{"compound": "sulvanite NbCu₃Te₄", "space_group": "P-43m", "method": "r2SCANh", "static dielectric constant": 8.5}
{"compound": "sodium tin tribromide", "space_group": "R3c", "method": "r2SCAN+rVV10", "static dielectric constant": 20.7}